Computed values

r2SCAN gives AlCdGaS4 (space group I-4, tetragonal) a principal EFG component Vzz at the Cd site of 4.33 ×10²¹ V/m², an EFG asymmetry parameter η at the Cd site of 0.00, a principal EFG component Vzz at the Ga site of -0.71 ×10²¹ V/m², an EFG asymmetry parameter η at the Ga site of 0.00, an unsigned quadrupole coupling constant (QCC) of Ga of 2.94 MHz and a highest-frequency Ga NQR line of 1.47 MHz.

r2SCAN+rVV10 gives Li2MgSnBr6 (space group R3) a nearest-neighbour Li–Br distance of 2.64 Å, a nearest-neighbour Mg–Br distance of 2.66 Å and a nearest-neighbour Sn–Br distance of 2.92 Å.